formula; case; theory; remark; C_Q(²H) [MHz]; asymmetry parameter η of the electric field gradient tensor
amorphous oxide of Ga and Zn in the atomic ratio 2:1; "H atom (of a hydroxyl; nearest O at 0.975 and 2.20 Å; its O has Ga at 2.03 Å (which has 5 O), Ga at 2.04 Å (5 O), Zn at 2.11 Å (4 O)) at an O vacancy holding two H (charge +2; as one H on metal and a hydroxyl; the missing O was bonded to 2 Ga and 1 Zn; nearest metals Zn at 1.7 Å, Ga at 1.8 Å, Ga at 3.1 Å, Ga at 3.3 Å and Ga at 3.3 Å)"; LAK on r2SCAN geometries; "such values missed their lab check, which had only other elements; a learned potential made the glass; includes a lasting rearrangement of the glass"; 0.269; 0.03
amorphous oxide of Ga and Zn in the atomic ratio 5:1; "H atom (neighbours Ga at 1.55 Å (which has 4 O), Ga at 2.20 Å (3 O); nearest O at 2.56 and 2.61 Å) at an O vacancy holding one H (charge -1; as H on metal; the missing O was bonded to 3 Ga; nearest metals Ga at 1.9 Å, Ga at 2.0 Å, Ga at 2.5 Å, Ga at 2.9 Å and Zn at 3.0 Å)"; DFT (r2SCAN); "such values missed their lab check, which had only other elements; a learned potential made the glass; metals trap two of the electrons; includes a lasting rearrangement of the glass"; 0.081; 0.07